{"compound": "LaNiAl", "space_group": "C2/m, no. 12", "method": "AM05", "density of states within about 0.2 eV of the Fermi level [states/eV per atom]": 0.515}
{"compound": "SnVMoS6", "space_group": "P3m1, no. 156", "system": "at 3 GPa", "method": "r2SCAN+rVV10", "density of states within about 0.2 eV of the Fermi level [states/eV per atom]": 0.278, "spin polarisation near the Fermi level [%]": 53.51, "largest spin moment on one atom [μB]": 1.267}
{"compound": "Ti2MoGe6", "space_group": "C222, no. 21", "system": "under biaxial strain of -1% in the (001) plane", "method": "TASK", "density of states within about 0.2 eV of the Fermi level [states/eV per atom]": 0.290}
{"compound": "Au6InSn", "space_group": "Cmmm", "system": "+1.5% shear strain between [100] and [010]", "method": "DFT (r2SCAN)", "density of states within about 0.2 eV of the Fermi level [states/eV per atom]": 0.346, "energy relative to the unstrained cell [meV/atom]": 0.210, "shear stress [GPa]": 0.243}
{"compound": "Hg2CdSn2S5", "space_group": "R3m", "method": "rMGGAC", "density of states within about 0.2 eV of the Fermi level [states/eV per atom]": 0.119}
{"compound": "RuTe5", "space_group": "Cmmm", "method": "AM05", "remark": "doubtful", "density of states within about 0.2 eV of the Fermi level [states/eV per atom]": 0.611}
{"compound": "β-dichromium nitride", "method": "r2SCAN+rVV10", "density of states within about 0.2 eV of the Fermi level [states/eV per atom]": 0.979}
{"compound": "BaYCrNiO5", "space_group": "P4mm", "method": "DFT (r2SCAN)", "density of states within about 0.2 eV of the Fermi level [states/eV per atom]": 0.415, "spin polarisation near the Fermi level [%]": 62.78, "largest spin moment on one atom [μB]": 2.631}
{"compound": "NbMo2Se4Te2", "space_group": "P3m1", "method": "r2SCAN+rVV10", "density of states within about 0.2 eV of the Fermi level [states/eV per atom]": 0.451}
{"compound": "Au3Cd", "space_group": "I4/mmm, no. 139", "system": "+2% uniaxial strain parallel to [110]", "method": "DFT (LDA)", "density of states within about 0.2 eV of the Fermi level [states/eV per atom]": 0.297, "mean Fermi velocity [10⁵ m/s]": 12.86, "energy relative to the unstrained cell [meV/atom]": 1.655, "uniaxial stress, positive in tension [GPa]": 1.365}
{"compound": "Ta2Zn", "space_group": "Fmmm, no. 69", "method": "DFT (LDA)", "density of states within about 0.2 eV of the Fermi level [states/eV per atom]": 0.818, "mean Fermi velocity [10⁵ m/s]": 4.441}
{"compound": "Ba2RuPdZn", "space_group": "Imm2", "system": "on the lattice of Ca2RuPdZn", "method": "DFT (r2SCAN)", "density of states within about 0.2 eV of the Fermi level [states/eV per atom]": 0.308}
{"compound": "TiCo2P2", "space_group": "I4/mmm", "system": "on the lattice of ZrCo2P2", "method": "PBEsol+SOC", "density of states within about 0.2 eV of the Fermi level [states/eV per atom]": 0.653, "largest spin moment on one atom [μB]": 0.463, "largest orbital moment on one atom, in size [μB]": 0.016}
{"compound": "Ti4Si3O", "space_group": "Cmmm", "method": "DFT (r2SCAN)", "density of states within about 0.2 eV of the Fermi level [states/eV per atom]": 0.622}
{"compound": "ordered Ga1.5Al0.5NAs", "space_group": "Pm, no. 6", "system": "under biaxial strain of -1% in the (001) plane", "method": "MS0", "density of states within about 0.2 eV of the Fermi level [states/eV per atom]": 0.026}
{"compound": "HfSnS4", "space_group": "P2/m, no. 10", "system": "lattice parameters set to SnPtS4 values", "method": "SOGGA", "density of states within about 0.2 eV of the Fermi level [states/eV per atom]": 0.079}